Calculated properties

1. Pt2Hf2Se7Te (#156), at a pressure of 8 GPa: r2SCAN+rVV10 lowest optical phonon at the zone centre (negative if imaginary) 32.02 cm⁻¹